DFT results

Compound	Symmetry	Case	Theory	Remark	Result
Lu6Zn4CdSi	Cmmm	at the lattice parameters of Sc6Zn4CdSi	r²SCAN	-	bulk modulus K 116 GPa
Ni2Te	Cmcm	-	HSE	doubtful: it includes the strain energy of another functional's geometry	formation enthalpy 0.0 eV/atom
Li2CaGeSe4	I-42m	-	r²SCAN	-	second-order elastic constant C33 46.80 GPa; second-order elastic constant C44 20.99 GPa; VRH Poisson's ratio 0.295; longitudinal sound speed in the polycrystalline material 3.944 km s⁻¹; transverse wave speed c_T in a polycrystalline solid 2.126 km s⁻¹; elastic-constant Debye temperature T_D 247.9 K
La4VP2Se	P2/m	-	r²SCAN	not the ground state	formation enthalpy -1.2 eV/atom
AuAg2Se2	C2/m	on the lattice of AuAg2S2	HSE	-	calculated bandgap 0.0 eV
MoCu3Co2	P-6m2	-	r²SCAN	-	electronic DOS in a window of about ±0.2 eV centered on the Fermi energy 0.599 states/eV per atom; degree of spin polarisation around E_F -26.26 %; highest spin moment of any atom 1.949 μ_B
ordered ZnS0.25Se0.5Te0.25	I-42m	-	SCAN+rVV10	-	calculated minimum vertical band gap 1.839 eV
indium sulfide	Cc	-4.5% [010] uniaxial strain	mBEEF	-	harmonic mean of the directional hole effective masses 1.447 m_e
ordered Cs0.5K0.5GeAs	P3m1	-	LDA	doubtful: the gap is so narrow that the bands may be inverted	electron effective mass m* 0.54 m_e
PdNi7Ge4	P-3m1	-	TASK	-	electronic DOS in a window of about ±0.4 eV centered on the Fermi energy 0.503 states/eV per atom
B1 indium nitride	-	-	GGA-PBEsol	-	electronic DOS in a window of about ±0.2 eV centered on the Fermi energy 0.021 states/eV per atom; modulus of rigidity (Hill average) 104.8 GPa; VRH Young's modulus 263.2 GPa; second-order elastic constant C11 287.9 GPa; second-order elastic constant C12 124.9 GPa; second-order elastic constant C44 124.1 GPa
Ag3SO4F	P-43m	under biaxial strain of -2.4% in the (001) plane	SevenNet-0 (machine-learned potential)	-	mean atomic volume 15 Å^3/atom